{"compound": "amorphous In39Sn39Ge22 oxide", "method": "r2SCAN+rVV10", "remark": "a learned potential made the glass", "harmonic heat capacity (100 K) [J/(g K)]": 0.166, "harmonic heat capacity (150 K) [J/(g K)]": 0.246, "harmonic heat capacity (200 K) [J/(g K)]": 0.307, "harmonic heat capacity (250 K) [J/(g K)]": 0.354, "harmonic heat capacity (300 K) [J/(g K)]": 0.388, "harmonic heat capacity (400 K) [J/(g K)]": 0.433}
{"compound": "amorphous W₀.₇₁Ni₀.₂₉", "method": "r2SCAN", "remark": "a learned potential made the glass; some cells are partly ordered", "harmonic heat capacity (500 K) [J/(g K)]": 0.166, "harmonic heat capacity (600 K) [J/(g K)]": 0.167}